First-principles data

Crystal & System & Method & Remark & Result \\
\hline
germanium (100) surface in the 2×1 reconstruction with one hydrogen atom at each end of every dimer & etch step (*Ge)2(*GeH)Ge(CH3) + HF(g) → (*Ge)2GeF(CH3) + *GeH2 (HF breaking the Ge-Ge dimer bond), simulation cell of 1.28 nm² & r2SCAN+rVV10 & this method missed its lab check on barriers & barrier height ΔE‡ above the adsorbed pre-reaction complex 1.37 eV; ΔE‡ measured from the separated reactants 1.16 eV; activation energy of the reverse reaction 1.56 eV \\
a-SiO$_2$ (4.1 F/nm²) & etch step (*O)SiF3 + CH3F(g) → *OCH3 + SiF4(g) (CH3F breaking the last Si-O back bond; once the site has reacted with 2 HF), Si site, reactant r(Si-F) = 1.56, 1.57, 1.57 Å and r(Si-O) = 1.60 Å, rupture of the 1.60 Å bond, A$_{cell}$ = 1.45 nm² & HSE06-D3(BJ)//r2SCAN+rVV10 with a CCSD(T) cluster correction & r2SCAN+rVV10 missed its lab check on barriers; one patch of a glass that a learned potential made; one site of one small amorphous model; the surface is metastable, as it has a lower form & barrier height ΔE‡ above the adsorbed pre-reaction complex 3.10 eV; ΔE‡ measured from the separated reactants 2.76 eV; reverse activation barrier with respect to the adsorbed final state 2.80 eV \\
β-Si$_3$N$_4$(0001) terminated with 6.0 NH$_2$ and 6.0 NH groups per nm² & reaction N-W(NtBu)2(NMe2)* + N2H4 → N-W(NtBu)2(NHNH2)* + HNMe2 (co-reactant's ligand exchange; following N-H* + W(NtBu)2(NMe2)2 → N-W(NtBu)2(NMe2)* + HNMe2; the grafted W is bonded to one NH of the surface), in-plane supercell area of 1.50 nm² & rev-vdW-DF2//r2SCAN+rVV10 & r2SCAN+rVV10 missed its lab check on barriers & intrinsic activation energy (adsorbed state to transition state) 1.05 eV; E(TS) − E(separated reactants) 0.58 eV; reverse activation barrier E$_a$,r with respect to the adsorbed products 0.81 eV \\